DFT results

According to HSE06 on r²SCAN geometries, an In atom (bonded to 4 O; to 5 O without the defect; 3.67 Å from the defect) at an O vacancy holding one H (charge -1; as H on metal; the missing O was bonded to 1 In and 2 Ga; nearest metals In at 1.8 Å, Ga at 1.8 Å, Ga at 2.4 Å, Ga at 3.2 Å and Ga at 3.3 Å) in amorphous multicomponent oxide with In, Ga and Zn cations in a mole ratio of 1:4:1 (remark: such values missed their lab check, which had only other elements; a learned potential made the glass; metals trap two of the electrons, and in HSE06 such forms are almost never as stable as charge +1) has a quadrupole coupling C_Q of ¹¹⁵In of 393 MHz.

At the LAK on r²SCAN geometries level, an In atom (bonded to 6 O; 3.28 Å from the defect) at an O vacancy (charge 0; the missing O was bonded to 1 In, 1 Ga and 2 Zn; nearest metals Ga at 1.3 Å, Zn at 1.8 Å, Zn at 1.9 Å, In at 2.4 Å and In at 3.3 Å) in amorphous multicomponent oxide with In, Ga and Zn cations in a mole ratio of 2:3:1 (remark: such values missed their lab check, which had only other elements; a learned potential made the glass) shows a quadrupole coupling C_Q of ¹¹⁵In of 85 MHz.

At the HSE06 on r²SCAN geometries level, an In atom (bonded to 6 O at 2.09 to 2.65 Å) in amorphous In-Ga-O with In:Ga = 2:1 (non-defective cell, melt-quench realization 3) (remark: such values missed their lab check, which had only other elements; a learned potential made the glass) shows a quadrupole coupling C_Q of ¹¹⁵In of -193 MHz.

At the r²SCAN level, an In atom (bonded to 5 O at 2.07 to 2.21 Å) in amorphous In-Ga-O with In:Ga = 1:1 (non-defective cell, melt-quench realization 7) (remark: such values missed their lab check, which had only other elements; a learned potential made the glass) shows a quadrupole coupling C_Q of ¹¹⁵In of 180 MHz and a field-gradient asymmetry η of 0.15.

At the r²SCAN level, an In atom (bonded to 5 O; 2.70 Å from the defect) at interstitial H (charge -1; as a hydroxyl; nearest metals Zn at 2.5 Å, Zn at 2.6 Å, Zn at 2.6 Å, Zn at 2.7 Å and In at 2.7 Å) in amorphous In-Zn-O with In:Zn = 1:5 (remark: such values missed their lab check, which had only other elements; a learned potential made the glass; it may ionize in a larger cell; metals trap two of the electrons, and in HSE06 such forms are almost never as stable as charge +1; includes a lasting rearrangement of the glass; the sign means little, as η is near 1) shows a quadrupole coupling C_Q of ¹¹⁵In of 307 MHz and a field-gradient asymmetry η of 0.99.

According to HSE06 on r²SCAN geometries, an In atom (bonded to 5 O; 4.00 Å from the defect) at interstitial H (charge -1; as H on metal; nearest metals Zn at 1.6 Å, Zn at 1.7 Å, In at 2.8 Å, Zn at 2.8 Å and Zn at 3.3 Å) in amorphous In-Zn-O with In:Zn = 1:2 (remark: such values missed their lab check, which had only other elements; a learned potential made the glass; usually not the lowest form at this charge) has a quadrupole coupling C_Q of ¹¹⁵In of -114 MHz.

According to LAK on r²SCAN geometries, an In atom (bonded to 6 O; 3.83 Å from the defect) at an O vacancy with one H 4.0 Å away (charge -1; as H on metal; the missing O was bonded to 2 In and 1 Ga; the metals nearest to the vacant site are Zn at 1.7 Å, In at 2.0 Å, In at 2.5 Å, Zn at 3.0 Å and Ga at 3.5 Å) in amorphous InGaZnO<sub>4</sub> generated with a cooling rate of 270 K/ps (remark: such values missed their lab check, which had only other elements; a learned potential made the glass; it may ionize in a larger cell; metals trap two of the electrons, and in HSE06 such forms are almost never as stable as charge +1) has a quadrupole coupling C_Q of ¹¹⁵In of 257 MHz.

At the r²SCAN level, an In atom (bonded to 6 O at 2.02 to 2.62 Å) in amorphous In-Zn-O with In:Zn = 5:1 (non-defective cell, melt-quench realization 3) (remark: such values missed their lab check, which had only other elements; a learned potential made the glass) shows a quadrupole coupling C_Q of ¹¹⁵In of -339 MHz and a field-gradient asymmetry η of 0.78.

According to LAK on r²SCAN geometries, an In atom (bonded to 5 O; 3.18 Å from the defect) at interstitial H (charge -1; as a hydroxyl; nearest metals Zn at 2.5 Å, Zn at 2.6 Å, In at 2.7 Å, In at 2.8 Å and In at 3.1 Å) in amorphous multicomponent oxide with In, Ga and Zn cations in a mole ratio of 1:3:6 (remark: such values missed their lab check, which had only other elements; a learned potential made the glass; metals trap two of the electrons, and in HSE06 such forms are almost never as stable as charge +1) has a quadrupole coupling C_Q of ¹¹⁵In of 173 MHz.

At the HSE06 on r²SCAN geometries level, an In atom (bonded to 5 O at 2.06 to 2.28 Å) in amorphous multicomponent oxide with In, Ga and Zn cations in a mole ratio of 3:1:1 (non-defective cell, melt-quench realization 6) (remark: such values missed their lab check, which had only other elements; a learned potential made the glass) shows a quadrupole coupling C_Q of ¹¹⁵In of -319 MHz.

According to LAK on r²SCAN geometries, an In atom (with a share of the trapped electrons; neighbours O at 2.06, 2.12, 2.36 and 2.36 Å; nearest metal Ga at 2.60 Å; 3.05 Å from the defect) at interstitial H (charge -1; as a hydroxyl; nearest metals Ga at 2.5 Å, Ga at 2.6 Å, In at 2.8 Å, In at 3.0 Å and In at 3.1 Å) in amorphous In-Ga-O with In:Ga = 1:2 (remark: such values missed their lab check, which had only other elements; a learned potential made the glass; metals trap two of the electrons, and in HSE06 such forms are almost never as stable as charge +1; includes a lasting rearrangement of the glass) has a quadrupole coupling C_Q of ¹¹⁵In of -422 MHz and a field-gradient asymmetry η of 0.82.

According to LAK on r²SCAN geometries, an In atom (bonded to 6 O; 3.96 Å from the defect) at an O vacancy holding one H (charge -1; as H on metal; the missing O was bonded to 1 In and 2 Zn; nearest metals Zn at 1.6 Å, Zn at 1.8 Å, In at 1.8 Å, In at 2.8 Å and Zn at 2.8 Å) in amorphous multicomponent oxide with In, Ga and Zn cations in a mole ratio of 1:1:4 (remark: such values missed their lab check, which had only other elements; a learned potential made the glass; metals trap two of the electrons, and in HSE06 such forms are almost never as stable as charge +1) has a quadrupole coupling C_Q of ¹¹⁵In of 168 MHz.

At the HSE06 on r²SCAN geometries level, an In atom (bonded to 6 O; 3.53 Å from the defect) at an O vacancy holding one H (charge -1; as H on metal; the missing O was bonded to 2 In, 1 Ga and 1 Zn; nearest metals In at 1.8 Å, In at 2.2 Å, Ga at 2.4 Å, Zn at 2.8 Å and Zn at 3.4 Å) in amorphous multicomponent oxide with In, Ga and Zn cations in a mole ratio of 2:1:3 (remark: such values missed their lab check, which had only other elements; a learned potential made the glass; it may ionize in a larger cell; metals trap two of the electrons, and in HSE06 such forms are almost never as stable as charge +1; includes a lasting rearrangement of the glass) shows a quadrupole coupling C_Q of ¹¹⁵In of -289 MHz.

At the LAK on r²SCAN geometries level, an In atom (bonded to 6 O; 3.74 Å from the defect) at two interstitial H from a split H2 (charge 0; as one H on metal and a hydroxyl; the metals nearest to either H are Zn at 1.6 Å, Zn at 2.4 Å, In at 2.5 Å, Zn at 2.6 Å and In at 2.7 Å) in amorphous In-Zn-O with In:Zn = 2:1 (remark: such values missed their lab check, which had only other elements; a learned potential made the glass) shows a quadrupole coupling C_Q of ¹¹⁵In of 147 MHz.

According to LAK on r²SCAN geometries, an In atom (bonded to 5 O; 3.64 Å from the defect) at interstitial H (charge -1; as H on metal; nearest metals In at 1.8 Å, Ga at 2.5 Å, Zn at 2.7 Å, In at 3.0 Å and Ga at 3.1 Å) in amorphous multicomponent oxide with In, Ga and Zn cations in a mole ratio of 3:2:1 (remark: such values missed their lab check, which had only other elements; a learned potential made the glass; usually not the lowest form at this charge) has a quadrupole coupling C_Q of ¹¹⁵In of 193 MHz.

At the LAK on r²SCAN geometries level, an In atom (bonded to 5 O; to 6 O without the defect; 2.52 Å from the defect) at an O vacancy (charge +2; the missing O was bonded to 3 In and 1 Ga; nearest metals In at 2.2 Å, Ga at 2.2 Å, In at 2.3 Å, In at 2.5 Å and In at 3.3 Å) in amorphous In-Ga-O with In:Ga = 3:1 (remark: such values missed their lab check, which had only other elements; a learned potential made the glass; the structure isn't a minimum in HSE06) shows a quadrupole coupling C_Q of ¹¹⁵In of 328 MHz.

At the LAK on r²SCAN geometries level, an In atom (neighbours O at 2.03, 2.03 and 2.10 Å; H at 1.73 Å; nearest metal Zn at 3.25 Å; 1.73 Å from the defect) at an O vacancy holding one H (charge +1; as H on metal; the missing O was bonded to 2 In and 2 Zn; nearest metals Zn at 2.0 Å, In at 2.1 Å, In at 2.1 Å, Ga at 3.7 Å and Ga at 3.7 Å) in amorphous multicomponent oxide with In, Ga and Zn cations in a mole ratio of 5:1:6 (remark: such values missed their lab check, which had only other elements; a learned potential made the glass; includes a lasting rearrangement of the glass) shows a quadrupole coupling C_Q of ¹¹⁵In of -266 MHz and a field-gradient asymmetry η of 0.80.

According to LAK on r²SCAN geometries, an In atom (bonded to 6 O; 3.89 Å from the defect) at interstitial H (charge -1; as a hydroxyl; nearest metals Ga at 2.7 Å, Zn at 2.7 Å, In at 2.8 Å, In at 3.0 Å and In at 3.2 Å) in amorphous In-Ga-Zn oxide (In:Ga:Zn = 10:1:1) (remark: such values missed their lab check, which had only other elements; a learned potential made the glass; it may ionize in a larger cell; metals trap two of the electrons, and in HSE06 such forms are almost never as stable as charge +1; includes a lasting rearrangement of the glass) has a quadrupole coupling C_Q of ¹¹⁵In of -246 MHz.

According to r²SCAN, an In atom (bonded to 6 O at 2.12 to 2.55 Å) in amorphous In-Zn oxide (In:Zn = 1:1) (defect-free, quenched sample 5) (remark: such values missed their lab check, which had only other elements; a learned potential made the glass) has a quadrupole coupling C_Q of ¹¹⁵In of 99 MHz and a field-gradient asymmetry η of 0.77.

According to r²SCAN, an In atom (bonded to 6 O; 3.90 Å from the defect) at an O vacancy holding one H (charge +1; as H on metal; the missing O was bonded to 1 In and 2 Ga; nearest metals Ga at 1.8 Å, In at 2.3 Å, Zn at 2.8 Å, Zn at 2.8 Å and Zn at 3.1 Å) in amorphous multicomponent oxide with In, Ga and Zn cations in a mole ratio of 1:2:1 (remark: such values missed their lab check, which had only other elements; a learned potential made the glass) has a quadrupole coupling C_Q of ¹¹⁵In of 148 MHz and a field-gradient asymmetry η of 0.74.

At the HSE06 on r²SCAN geometries level, an In atom (bonded to 6 O; 3.84 Å from the defect) at an O vacancy (charge +2; the missing O was bonded to 1 In, 1 Ga and 1 Zn; nearest metals In at 2.3 Å, Zn at 2.7 Å, Zn at 2.7 Å, Ga at 3.2 Å and Ga at 3.4 Å) in amorphous multicomponent oxide with In, Ga and Zn cations in a mole ratio of 4:2:3 (remark: such values missed their lab check, which had only other elements; a learned potential made the glass; includes a lasting rearrangement of the glass) shows a quadrupole coupling C_Q of ¹¹⁵In of -259 MHz.

According to LAK on r²SCAN geometries, an In atom (bonded to 6 O; 3.95 Å from the defect) at two interstitial H from a split H2 (charge 0; as one H on metal and a hydroxyl; the metals nearest to either H are Zn at 1.6 Å, In at 2.7 Å, In at 2.8 Å, Zn at 2.8 Å and In at 3.1 Å) in amorphous multicomponent oxide with In, Ga and Zn cations in a mole ratio of 2:1:2 (remark: such values missed their lab check, which had only other elements; a learned potential made the glass) has a quadrupole coupling C_Q of ¹¹⁵In of 167 MHz.

According to LAK on r²SCAN geometries, an In atom (bonded to 6 O; 3.68 Å from the defect) at an O vacancy with one H 2.9 Å away (charge -1; as H on metal; the missing O was bonded to 3 In and 1 Zn; the metals nearest to the vacant site are In at 1.9 Å, In at 2.1 Å, Zn at 2.2 Å, In at 2.2 Å and In at 3.6 Å) in amorphous In-Ga-Zn oxide (In:Ga:Zn = 4:1:1) (remark: such values missed their lab check, which had only other elements; a learned potential made the glass; it may ionize in a larger cell; metals trap two of the electrons, and in HSE06 such forms are almost never as stable as charge +1) has a quadrupole coupling C_Q of ¹¹⁵In of 114 MHz.

According to r²SCAN, an In atom (bonded to 6 O; 2.53 Å from the defect) at an O vacancy (charge +2; the missing O was bonded to 4 In; nearest metals In at 2.4 Å, In at 2.4 Å, In at 2.4 Å, In at 2.5 Å and In at 3.1 Å) in a-In<sub>2</sub>O<sub>3</sub> (remark: such values missed their lab check, which had only other elements; a learned potential made the glass) has a quadrupole coupling C_Q of ¹¹⁵In of 185 MHz and a field-gradient asymmetry η of 0.25.

At the r²SCAN level, an In atom (bonded to 5 O; to 6 O without the defect; 3.06 Å from the defect) at an O vacancy with two H 3.9 and 4.1 Å away (charge 0; as two H on metals; the missing O was bonded to 3 Ga; the metals nearest to the vacant site are Ga at 2.1 Å, Ga at 2.1 Å, Ga at 2.8 Å, Ga at 2.9 Å and Ga at 2.9 Å) in amorphous In-Ga-O with In:Ga = 1:5 (remark: such values missed their lab check, which had only other elements; a learned potential made the glass; includes a lasting rearrangement of the glass; the sign means little, as η is near 1) shows a quadrupole coupling C_Q of ¹¹⁵In of -175 MHz and a field-gradient asymmetry η of 0.90.